| Compound | System | Method | Remark | Result |
|---|---|---|---|---|
| the reaction AlH3Cl* + MoO2Cl* → MoHO2Cl* + AlH2Cl* on Mo(110) | - | harmonic transition-state theory on r2SCAN+rVV10//rev-vdW-DF2 | the same calculation in rev-vdW-DF2 missed its lab check on barriers; a bond is so stretched that an adsorbate may be little more than its pieces; the barrier may be far too high, as the path may not begin at the reactant's lowest pose; the path may not begin at the reactant's pose; only an estimate, as no saddle converged | log10 of the forward rate constant in s⁻¹ (200 °C, per site at unit coverages) 0.1; log10 of the forward rate constant in s⁻¹ (300 °C, per site at unit coverages) 2.3; log10 of the forward rate constant in s⁻¹ (400 °C, per site at unit coverages) 3.8 |
| reaction Ru(chd)* → Ru(cyclo[CH2CHCHCHCHCH])* + H* on Ru(0001) | chd: 1,3-cyclohexadiene | harmonic transition-state theory on rev-vdW-DF2 | this method missed its lab check on barriers; the barrier may be too low, as DFT didn't follow the whole path | log10 of the forward rate constant in s⁻¹ (200 °C) 8.6; log10 of the forward rate constant in s⁻¹ (300 °C) 9.4; log10 of the forward rate constant in s⁻¹ (400 °C) 10.0; log10 of the backward rate constant in s⁻¹ (300 °C, per site at unit coverages) 4.9 |